{"formula": "rhombohedral As4O7", "sg": "R-3m", "xc": "r2SCAN+D4", "density [g/cm³]": 4.07, "energy above competing phases [meV/atom]": 33}
{"formula": "CaTl2In", "sg": "P4/mmm", "case": "wavelength: 633, thickness: 10", "xc": "PBEsol, from the optical spectrum", "plasma energy of the free electrons [eV]": 7.66}
{"formula": "orthorhombic CsI2F3", "sg": "Cmcm", "xc": "r2SCAN+rVV10", "density [g/cm³]": 4.19, "cohesive energy [eV/atom]": 2.67}
{"formula": "Ba2SnBi2", "sg": "Imm2", "xc": "DFT (PBE)", "volume [Å³ per atom]": 39}
{"formula": "hexagonal CaHgCd", "sg": "P-6m2", "xc": "r2SCAN meta-GGA", "least plasma energy over polarisations [eV]": 4.79, "share of sunlight that a flat surface absorbs [%]": 31, "plasmonic quality −ε1/ε2 at 633 nm": 1.42, "reflectance at 633 nm [%]": 63, "transmittance of daylight through a film 10 nm thick [%]": 42, "contrast of the reflectance between polarisations at 633 nm [points]": 53}
{"formula": "rhombohedral Zn7Al", "sg": "R-3m", "xc": "r2SCAN meta-GGA", "density [g/cm³]": 6.81, "cohesive energy [eV/atom]": 1.69, "states at Fermi level [per eV per atom]": 0.273}
{"formula": "Li5CdO3", "sg": "P2/c", "xc": "HSE06 hybrid DFT", "volume [Å³ per atom]": 11}
{"formula": "Li4Ba2AlP", "sg": "Pmm2", "xc": "DFT-LDA", "depth of absorption at 30.4 nm by TDDFT [nm]": 117.4, "depth of absorption at 58.4 nm by TDDFT [nm]": 18.6, "reflectance at 30.4 nm by TDDFT [%]": 0.16, "reflectance at 58.4 nm by TDDFT [%]": 1.9, "depth of absorption at 30.4 nm over that at 58.4 nm": 6.3}
{"formula": "ZnGe2Se3", "sg": "R3m", "xc": "r2SCAN+rVV10", "electron mass in the lightest direction [mₑ]": 0.25, "electron mass in the heaviest direction [mₑ]": 0.28, "density-of-states mass of the electrons [mₑ]": 1.03, "electrons' distance to the next band at their edge [eV]": 1.54, "electrons' least distance to the next band, among the states near their edge [eV]": 0.91, "distance from the electrons' edge to the other spin's [eV]": 0.00}
{"formula": "trigonal InSeCl", "sg": "P3m1", "xc": "HSE06 hybrid DFT", "theoretical band gap [eV]": 2.8}
{"formula": "cubic MnRhBe2", "sg": "Fm-3m", "xc": "r2SCAN meta-GGA", "formation energy [eV per atom]": -0.5}
{"formula": "trigonal Pt3P2S8", "sg": "P-3m1", "xc": "GW (G0W0@r2SCAN)", "theoretical band gap [eV]": 3.1}
{"formula": "cubic ThPd2Tl", "sg": "Fm-3m", "xc": "r2SCAN meta-GGA", "net magnetic moment [μB per atom]": 0.0}
{"formula": "monoclinic SrSnS2", "sg": "Pm", "xc": "HSE06 hybrid DFT", "theoretical band gap [eV]": 0.9}
{"formula": "trigonal Mg5CuSn3", "sg": "P3m1", "xc": "r2SCAN meta-GGA", "density [g/cm³]": 4.09, "energy above competing phases [meV/atom]": 112, "cohesive energy [eV/atom]": 2.59, "states at Fermi level [per eV per atom]": 0.25}
{"formula": "Na6PbO5", "sg": "I4mm", "xc": "G0W0 with spin-orbit coupling", "theoretical band gap [eV]": 3.4}
{"formula": "trigonal CaY2S3", "sg": "P-3m1", "xc": "r2SCAN meta-GGA", "density [g/cm³]": 4.01, "energy above competing phases [meV/atom]": -3, "cohesive energy [eV/atom]": 5.53, "states at Fermi level [per eV per atom]": 0.29}
{"formula": "tetragonal CaRhBN", "sg": "P4/nmm", "xc": "r2SCAN meta-GGA", "volume [Å³ per atom]": 13}
{"formula": "orthorhombic Ca2BCF3", "sg": "Pcca", "xc": "r2SCAN+rVV10", "net magnetic moment [μB per atom]": 0.0}
{"formula": "Heusler LuPd2Pb", "sg": "Fm-3m", "xc": "phonons alone in r2SCAN, at 300 K", "mean free path of electrons at 300 K [nm]": 3.8}
{"formula": "monoclinic Cs2SrP2O7", "sg": "C2/c", "xc": "r2SCAN meta-GGA", "static dielectric constant": 8}
{"formula": "tetragonal YbNi2P2", "sg": "I4/mmm", "xc": "r2SCAN meta-GGA", "phonon-limited resistivity at 300 K along the best direction in r2SCAN [μΩ cm]": 7.61, "ratio of the highest to the lowest resistivity by direction in r2SCAN": 1.85, "phonon-limited resistivity at 77 K by Ziman's formula in r2SCAN [μΩ cm]": 1.42, "rise of the phonon-limited resistivity with temperature at 300 K in r2SCAN [% per K]": 0.38, "Drude lifetime of the electrons at 300 K [fs]": 25.3, "plasma energy in r2SCAN [eV]": 4.20}
{"formula": "rhombohedral NaSn4(PO4)3", "sg": "R3c", "xc": "HSE06 hybrid DFT", "theoretical band gap [eV]": 4.8}
{"formula": "Ni6Be5Si4", "sg": "P-3m1", "xc": "DFT (PBEsol)", "formation energy [eV per atom]": -0.5}